First-principles data

Ca2BiO6As (space group Cmc21)
functional: r2SCAN meta-GGA
lattice thermal conductivity along a at 300 K by the Boltzmann equation in r2SCAN: 1.76 W/(m K)
lattice thermal conductivity along b at 300 K by the Boltzmann equation in r2SCAN: 1.08 W/(m K)
lattice thermal conductivity along c at 300 K by the Boltzmann equation in r2SCAN: 2.62 W/(m K)
free path beyond which half of the heat is carried at 300 K by the Boltzmann equation in r2SCAN: 18.1 nm
mean lattice thermal conductivity with one isotope of each element at 300 K by the Boltzmann equation in r2SCAN: 1.82 W/(m K)
share of the heat-carrying phonons' scattering that is by four-phonon collisions at 300 K by the Boltzmann equation in r2SCAN: 12.3 %

RbCrF6 (space group R-3)
functional: r²SCAN+U
remark: the magnetic order is undecided
magnetic moment: 0.1 μB/atom

SnRh2Mg (space group Fm-3m)
functional: r2SCAN meta-GGA
shear modulus: 66 GPa
Young's modulus: 175 GPa

AlInN2 (space group Pna21)
functional: r²SCAN, for one domain at 0 K
size of the longitudinal piezoelectric coefficient d along c: 5.4 pC/N